Crystal & Symmetry & Case & Method & Remark & Result \\
\hline
thermal ALD of TaSi2 on Si-terminated TaSi2(10-12) from TaH3Cp2, then SiCl4, then H2 & - & doses: 10 Pa for 2 s then 100 Pa for 10 s then 100 Pa for 10 s, with 5 s purges & a mean-field microkinetic model on RPBE//rev-vdW-DF2 (worse than guessing on published processes) & this model missed its lab check; the model has no sink for the precursor's carbon, so any that stays limits growth; saturation is unsure, as dense layers rebuild the surface; no growth of TaSi2; that may be false, as this functional puts deposition too far uphill & net Si gain per ALD cycle at a substrate temperature of 100 °C 0.00 atoms/nm²; net Ta gain per ALD cycle at a substrate temperature of 100 °C 0.00 atoms/nm²; net Si gain per ALD cycle at a substrate temperature of 200 °C 0.00 atoms/nm²; net Ta gain per ALD cycle at a substrate temperature of 200 °C 0.00 atoms/nm²; net Si gain per ALD cycle at a substrate temperature of 300 °C 0.00 atoms/nm²; net Ta gain per ALD cycle at a substrate temperature of 300 °C 0.00 atoms/nm² \\
amorphous In-Ga-O with In:Ga = 1:2 & - & Ga atom (bonded to 4 O at 1.82 to 1.89 Å), defect-free, melt-quenched sample 7 & DFT-r2SCAN & such values missed their lab check; a learned potential made the glass & ⁷¹Ga quadrupolar coupling constant C_Q -14.7 MHz; ηQ 0.84 \\
pristine Ir(111) slab & - & band of the skeletal bend at CH bonded to two C and Ru (mixed with the antisymmetric Ru-C stretch of CH bonded to two C and Ru; the lower in wavenumber of 2 such; 2 modes per cell) at the reacting site after the step RuCp2 → Ru(C5H5)* + C5H5*, A_cell = 1.0 nm² & DFT-PBEsol & not checked against measurements; the product may have lower forms & out-of-plane IR intensity per cell 0.1 km/mol \\
amorphous SiO2 covered with Si-CH3 at 4.1 per 100 Å² & - & one impact of a neutral 15 eV Ar atom, impinging along the normal, 0.1 Å off the middle of the widest gap between top atoms, lateral distances 1.83 Å to O sitting 1.7 Å below the top and 1.53 Å to O sitting 2.5 Å below the top, 0 K slab, depths referenced to the host's top atom (positive below, negative above) & r²SCAN molecular dynamics & the total energy wasn't well conserved; one trajectory, not a mean; a learned potential made the glass & substrate kinetic energy Ek at 52.3 fs 2.43 eV; substrate kinetic energy Ek at 56.8 fs 3.12 eV; substrate kinetic energy Ek at 107.8 fs 4.43 eV; substrate kinetic energy Ek at 175.3 fs 5.74 eV; substrate kinetic energy Ek at 296.8 fs 4.46 eV; substrate kinetic energy Ek at 392.8 fs 3.58 eV \\
amorphous multicomponent oxide with In, Ga and Zn cations in a mole ratio of 1:3:6 & - & Zn atom (bonded to 3 O and 1 H; to 4 O without the defect; 1.69 Å from the defect) at an O vacancy holding one H (charge +1; as H on metal; the missing O was bonded to 1 Ga and 3 Zn; nearest metals Zn at 1.8 Å, Zn at 1.8 Å, Zn at 2.7 Å, Zn at 2.9 Å and Ga at 2.9 Å) & HSE06 on r²SCAN geometries & such values missed their lab check; a learned potential made the glass; includes a lasting rearrangement of the glass & QCC C_Q for Zn-67 -21.5 MHz \\
Si & - & substitutional boron atom next to a substitutional gold atom, N↑ − N↓ equivalent to 2 μB at q = 0 and 3 μB at q = -1 & HISS & the spin is unsure; the pair isn't bound at some charges; the carrier changes its orbital on the way; such barriers missed their lab check, and real ones can be far lower & ΔEb for electron capture, q = 0 (classical, from potential energy curves along the configuration coordinate) 1.01 eV; non-radiative electron-capture barrier by Marcus theory, starting from charge state 0 0.97 eV; non-radiative hole-capture barrier by Marcus theory, starting from charge state -1 0.68 eV \\
single Pt atom adsorbed at an A-type, square-microfaceted step of Hf(0001) & - & - & r²SCAN+rVV10 & this method missed its lab check on barriers; the slab's magnetism may be an artefact & diffusion barrier for hopping along the lower step edge 0.767 eV; ESB for a descending hop (descent transition state relative to terrace transition state) 0.977 eV; step-edge (Ehrlich–Schwoebel) barrier for interlayer exchange, descent saddle minus terrace saddle 0.502 eV \\
orthorhombic (Pca2_1) ZrO2(111) ferroelectric capacitor with Ru(0001) electrodes at zero bias & - & 6 cation planes thick, hcp Ru strained to fit the film, abrupt single-domain model, polarization counted from cubic fluorite, with 1/2 O added and 1/2 H added for each outermost cation at its top interface, polarized away from the top interface & LDA on r²SCAN+rVV10 geometries & not checked against measurements & n-type Schottky barrier shift at the top interface with respect to the stoichiometric case 0.30 eV \\
lone Co ad-atom on Nb(100) & - & - & transition-state theory on r²SCAN+rVV10 & this method missed its lab check on barriers; the prefactor is assumed, and may be tenfold off & exchange rate per path with a surface atom at 25 °C 9.8e-12 s⁻¹; exchange rate per path with a surface atom at 100 °C 5.2e-07 s⁻¹; exchange rate per path with a surface atom at 250 °C 0.12 s⁻¹; exchange rate per path with a surface atom at 400 °C 120 s⁻¹ \\
V_N near the Si3N4/GaN(1-100) interface & - & 0.5 Å from interface 2 on the GaN side, at a site with 3 Ga and 1 Si nearest neighbours & DFT-HSE06 & one site in one model; a metastable level; includes a wider rearrangement of the stack; involves a charge at which the stack's own anions bond to each other; not converged with the cell's size; this method missed its lab check & vertical charge transition level above the GaN VBM (charge +3 → +2) 2.62 eV; Franck-Condon shift in the final state of the +3 → +2 charge transition 0.87 eV; vertical charge transition level above the GaN VBM (charge +2 → +3) 0.99 eV; Franck-Condon shift in the final state of the +2 → +3 charge transition 0.76 eV; ΔQ between the relaxed geometries of charge states +3 and +2 3.3 amu^½ Å \\
cubic ordered In0.75Al0.25As & P-43m & cadmium substituting for aluminum, ordered alloy, chemical potentials referenced to the elemental phases & r²SCAN+rVV10 with HSE06 band edges & not checked against measurements & midgap formation energy 1.27 eV; equilibrium charge state for a mid-gap Fermi level -1 e \\
ZnO & - & sodium substituting for zinc next to lithium substituting for zinc, charge -1, spin 1/2, about C1 symmetry, nucleus: Zn with 4 O at 1.95 to 1.99 Å, 1.99 Å from the atom with the most spin & DFT-HSE06 & - & ⁶⁷Zn electric quadrupole coupling e²qQ/h 14.6 MHz; quadrupolar asymmetry parameter ηQ 0.16; spin-up minus spin-down electron count in the atom's Voronoi cell 0.005 electrons; Ns↑ − Ns↓ in the atom's PAW sphere -0.005 electrons; l = 1 component of the spin population in the atom's PAW sphere -0.008 electrons; atomic d spin population ρd (PAW sphere) 0.017 electrons \\
bixbyite In2O3 & Ia-3 & beryllium substituting for indium, charge -1, C1 symmetry, local vibrational mode: the 3rd highest of 3 found about its light atoms, mostly of atoms other than the defect's Be, in a phonon gap & DFT-r2SCAN & - & normalized kinetic energy distribution (KED) weight in the mode for a neighboring O atom 1.66 Å away from the defect's Be 0.36; normalized kinetic energy distribution (KED) weight in the mode for a neighboring O atom 1.62 Å away from the defect's Be 0.12; normalized kinetic energy distribution (KED) weight in the mode for a neighboring O atom 1.60 Å away from the defect's Be 0.10; squared amplitude of the normalized mass-weighted eigenvector on a nearby O atom (larger value of 2 such atoms) 0.06; KE(defect Be)/KE(mode) 0.06; normalised kinetic energy distribution (KED) weight of the O atom contributing less to the mode out of 2 nearby 0.04 \\
sapphire (Al2O3) & - & scandium substituting for aluminum, charge +1, spin 1/2, about C1 symmetry, nucleus: Al with 6 O at 1.82 to 1.99 Å, 1.86 Å from the atom with the most spin & PBEsol on HSE06 geometries & - & ²⁷Al CQ -3.16 MHz; spin-up minus spin-down electron count in the atom's Voronoi cell -0.004 electrons \\
HfZrO4 & Pc & Ti on Hf's site, net spin 1 μB at charge -1 and 2 μB at charge -2 & HISS & the host also self-traps holes; such values missed their lab check & vertical emission energy for radiative hole capture at charge state -2 4.58 eV \\
amorphous Ga-Zn-O with Ga:Zn = 2:1 & - & Ga atom (bonded to 5 O; to 4 O without the defect; 2.59 Å from the defect) at interstitial H (charge +1; as a hydroxyl; nearest metals Ga at 2.4 Å, Zn at 2.5 Å, Ga at 2.6 Å, Ga at 3.0 Å and Ga at 3.1 Å) & HSE06 on r²SCAN geometries & such values missed their lab check; a learned potential made the glass & ⁷¹Ga quadrupolar coupling constant C_Q -19.4 MHz \\
NiCl2(ad) + Al(N(CH3)2)2(ad) → NiCl(ad) + Al(N(CH3)2)2Cl(ad) on NiAl(100) (Al-terminated) & - & - & harmonic transition-state theory on optB88-vdW//rev-vdW-DF2 & the same calculation in rev-vdW-DF2 missed its lab check on barriers; the saddle is only one stage's, and another may be higher; DFT didn't follow the whole path & log10 of the forward rate constant in s⁻¹ at 200 °C, per site at unit coverages 7.3; log10 of the forward rate constant in s⁻¹ at 300 °C, per site at unit coverages 8.4; log10 of the forward rate constant in s⁻¹ at 400 °C, per site at unit coverages 9.3; log10(k_rev/s⁻¹) at 300 °C, per site at unit coverages 4.9 \\
α-BeO & - & lithium substituting for beryllium next to boron substituting for beryllium, ground-state structure at each charge state q & DFT-HSE06 & the pair may not be bound; not checked against measurements & V_rel (q = -2, EF = VBM) 11.4 Å^3; relaxation volume of the defect with charge -2, electron chemical potential at the CBM -4.6 Å^3; slope of defect formation energy vs. (001) biaxial tensile strain, charge state -2, Fermi level at VBM -408 meV/%; strain derivative of the defect formation energy for uniaxial stress along [100] (tensile strain positive), charge state -2, EF at the VBM, minimum over defect orientations -188 meV/%; strain coefficient of the formation energy (tension positive) for uniaxial loading along [100] with free lateral relaxation, most positive over orientations, charge -2, Fermi level at EV -92 meV/% \\
bare GaN(10-10) & - & surface Ga atom (bonded to 3 N, and to P of the adsorbate; 0.1 Å below the adsorbate-free surface's top heavy atom) beside intact adsorbed PH3, coverage 1.01 per nm² & HSE06 ΔSCF on r²SCAN+rVV10 geometries & its lab check passed, but had no case like this & ΔBE(Ga 2p3/2) vs. the substrate peak 0.44 eV \\
monoclinic HfO2 & P2_1/c & lanthanum substituting for hafnium next to fluorine substituting for oxygen, charge -1, spin 1/2, on the O site with 3 Hf at a mean 2.08 Å, about C1 symmetry, nucleus: Hf with 7 O at 2.04 to 2.25 Å, 5.62 Å from the atom with the most spin & r²SCAN on HSE06 geometries & this charge is never the stable one & spin-up minus spin-down electron count in the atom's Voronoi cell 0.012 electrons \\
interstitial H in non-crystalline In-Zn oxide of metal ratio In:Zn = 1:5 & - & - & DD-PBE0 & a learned potential made the glass; not checked against measurements; some of its traps are shallow in r2SCAN, and may ionise in a larger cell & inter-site SD of the energy change on going from the hydride to a hydroxyl beside two trapped electrons at net charge -1 0.45 eV \\
tetragonal IrO2 & P4_2/mnm & V_Ir–P complex, nearest neighbors of P: 6 O & DFT-r2SCAN & - & closest P-O contact 1.77 Å; P–vacancy distance (vacancy on the nearest ideal Ir site) 0.00 Å \\
pristine cobalt (0001) substrate & - & C atom (in C2H6Ga; bonded to 3 H and Ga; one of 2 alike) of the adsorbed product of the step GaMe3 → GaMe2* + Me*, adsorbate coverage of 1.19 per nm² & r²SCAN on r²SCAN+rVV10 geometries & the product may have lower forms & ground-state QTAIM charge of C -0.44 e; final-state partial charge on C from Bader analysis, including the charge of the core hole -1.20 e; number of electrons gained by the adsorbate on core-hole formation from Bader analysis, which overestimates the charge transfer 0.63 \\
Si dangling bond with one back bond each to Ge, O and Si near the SiO2/Si0.5Ge0.5(001) interface (Si0.5Ge0.5 strained to Si) & - & 0.7 Å into the Si0.5Ge0.5 from interface 2, total charge -1, reaction: Si-H → bare Si + H in a nearby bond & DFT-r2SCAN & one path at one site in one model; more than one step, with one saddle converged; the products have a lower arrangement; only H's modes are counted, with one too many at the saddle; the same calculation in HSE06 missed its lab check & change in forward barrier height due to zero-point energy, for hydrogen -0.040 eV; ZPE correction to Ea,fwd with D in place of H -0.028 eV; ZPE(transition state) − ZPE(final state) for hydrogen -0.012 eV; ΔZPE‡_rev (D) -0.008 eV; change in reaction energy due to zero-point energy, for hydrogen -0.028 eV; difference in zero-point energy between products and reactants, with deuterium -0.020 eV \\
amorphous Ga-Zn oxide (Ga:Zn = 1:2) & - & Zn atom (bonded to 4 O; 2.72 Å from the defect) at interstitial H (charge -1; as a hydroxyl; nearest metals Zn at 2.4 Å, Zn at 2.5 Å, Ga at 2.6 Å, Zn at 2.7 Å and Ga at 3.2 Å) & LAK on r²SCAN geometries & such values missed their lab check; a learned potential made the glass; the structure isn't a minimum in HSE06; metals trap two of the electrons, and in HSE06 such forms are almost never as stable as charge +1; includes a lasting rearrangement of the glass & QCC C_Q for Zn-67 24.3 MHz \\
loss of one H atom from adsorbed CHCHCHCHCCH to the N/Ti-terminated TiN(100) surface, leaving CHCCHCHCHC* and H* & - & - & RPBE//rev-vdW-DF2 & - & activation energy (Ea) relative to the adsorbed reactant state 1.36 eV \\
Pd2Si & P-62m & B migration by the interstitial mechanism, in the slowest direction, nearly isotropic & PBEsol + harmonic transition-state theory on rescaled r²SCAN geometries and vibrations & not checked against measurements & log₁₀[D(100 °C)/(m² s⁻¹)] -24.8; log₁₀[D(400 °C)/(m² s⁻¹)] -16.6; log₁₀[D(800 °C)/(m² s⁻¹)] -12.9; apparent activation energy of the diffusion coefficient at 400 °C 1.35 eV; log10 of the diffusion pre-exponential factor D0 (m²/s) at 400 °C -6.5 \\
cubic ZrN & Fm-3m & V_N–Ar complex, Ar coordinated by 6 Zr and 12 N & DFT-r2SCAN & - & net Bader charge of argon -0.36 e; V_Bader(Ar) 15.5 Å^3 \\
rock-salt MgO with 2 B for Mg and 1 Mg vacancy in 16 formula units & - & lowest arrangement found, stress-free, space group Fmm2 & r²SCAN+rVV10 & not checked against measurements & effective co-ordination number of boron 3; max. B displacement from ideal site 1.08 Å; max. O displacement from ideal site 0.49 Å \\
reaction NiCp(NO)* → Ni(Cp)* + NO* on Ni/Si-terminated NiSi(111) precovered with 4.3 I per nm² & - & lateral cell area: 1.16 nm² & optB88-vdW//rev-vdW-DF2 & the same calculation in rev-vdW-DF2 missed its lab check on clean surfaces' barriers; the layer rearranges into a higher form than its reference, and a lower one may exist; a lower path, on which other bonds change too, may exist & activation energy (Ea) relative to the adsorbed reactant state 0.65 eV; apparent activation energy relative to the gas-phase reactant -1.57 eV; change in transition-state energy from the clean surface, with both energies relative to the gas 1.00 eV \\
Ge(111), with one H on each top Ge atom & - & etch step (*Ge)GeF3 + HF(g) + H2O(g) → *GeH + GeF4(g) + H2O(g) (HF breaking the last Ge-Ge back bond, with H2O as the proton's relay; once the site has reacted with 2 HF), 1.25 nm² cell & r²SCAN+rVV10 & this method missed its lab check on barriers; a barrierless path may exist; a better way to the gas may need less; a lower path may exist; other bonds change too; the product probably lies well above its usual form & largest forward energy span between any two states of the reaction profile, including desorption 2.40 eV \\
bare Mo(110) & - & C atom (bonded to H, 2 C and Ru, and to Mo of the surface) of intact adsorbed (2,4-dimethylpentadienyl)(ethylcyclopentadienyl)ruthenium, coverage 0.89 per nm² & r²SCAN+rVV10 & partly dissociated, with a bond stretched by over 18% & r(C-H) 1.12 Å; minimum C–C bond length 1.44 Å; C-C bond length (max) 1.45 Å; r(C-Ru) 2.24 Å; carbon–molybdenum bond distance to the surface 2.45 Å; vertical distance above the highest heavy atom of the adsorbate-free surface 2.5 Å \\